| compound | method | remark | result |
|---|---|---|---|
| I4/m Ti4O5(001) on Pm-3m LiTl(100) | r²SCAN+rVV10 | - | separation work 1.31 J m⁻²; d_min (film–substrate) 1.90 Å; work function difference (Ti4O5 minus LiTl) -0.44 eV |
| cubic CdS(110)/ferroelectric orthorhombic ZrO2(110) junction | r²SCAN+rVV10 | - | separation work 0.89 J m⁻²; d_min (film–substrate) 2.18 Å; interfacial dipole energy 1.02 eV |
| P4/mmm MnAl(001) on F-43m CdS(100) | r²SCAN+rVV10 | this method failed a lab check: work of separation | separation work 2.07 J m⁻² |
| TaP(101)/LuNbO4(110) junction | r²SCAN+rVV10 | this method failed a lab check: work of separation | separation work 1.22 J m⁻² |
| VH2(110)/InAs(110) junction | r²SCAN+rVV10 | this method failed a lab check: work of separation | separation work 1.19 J m⁻² |
| ZrMo2(110)/Cs2SnCl6(110) junction | r²SCAN+rVV10 | this method failed a lab check: work of separation | separation work 1.78 J m⁻² |
| ZrO2(001) (baddeleyite type)/Cr(110) interface | r²SCAN+rVV10 | this method failed a lab check: a work of adhesion's change between two substrates | ideal work of separation (W_sep) 2.18 J m⁻²; effective work of adhesion min(W_sep, 2γ_metal) 2.18 J m⁻²; contact angle (CA) 108 degrees |
| CoAl(110)/LaB6(111) junction | r²SCAN+rVV10 | - | separation work 2.28 J m⁻²; d_min (film–substrate) 2.04 Å; work function difference (CoAl minus LaB6) 1.04 eV |
| AlB2-type YSi2(11-20)/ZnAl2S4(111) junction | r²SCAN+rVV10 | this method failed a lab check: work of separation | separation work 1.21 J m⁻² |
| Ia-3 La2O3(110) on R-3m KTbS2(10-11) | r²SCAN+rVV10 | - | separation work 0.75 J m⁻²; d_min (film–substrate) 2.26 Å; interfacial dipole energy -1.67 eV |
| CaF2(110)/Ca3WO6(001) junction | r²SCAN+rVV10 | - | separation work 1.03 J m⁻²; d_min (film–substrate) 2.21 Å; interfacial dipole energy -0.21 eV |
| Cmce Ga(111) on P212121 BaGeO3(001) | r²SCAN+rVV10 | this method failed a lab check: work of separation | separation work 0.81 J m⁻² |
| P42/mnm RuO2(110) on I41/amd WB(001) | r²SCAN+rVV10 | - | separation work 2.85 J m⁻²; d_min (film–substrate) 1.39 Å; work function difference (RuO2 minus WB) 0.78 eV |
| InSe(0001) [P63/mmc]/AlAs(111)A junction | r²SCAN+rVV10 | - | separation work 0.42 J m⁻²; d_min (film–substrate) 2.78 Å; interfacial dipole energy -0.44 eV |
| YF3(111)/ThNiSn(110) junction | r²SCAN+rVV10 | - | separation work 1.17 J m⁻²; d_min (film–substrate) 2.39 Å; interfacial dipole energy -0.57 eV |
| WSi2(001)/LaNi2(100) junction | r²SCAN+rVV10 | - | separation work 3.95 J m⁻²; d_min (film–substrate) 2.20 Å; work function difference (WSi2 minus LaNi2) 1.77 eV |